With r2SCAN meta-GGA, we obtain for Nb5Te4 [I4/m, no. 87] a modulus of elasticity in shear of 41 GPa and a Young's modulus of 105 GPa.
With r2SCAN meta-GGA, we obtain for Zr2MoIn [P4/mmm, no. 123] a modulus of elasticity in shear of 48 GPa and a Young's modulus of 127 GPa.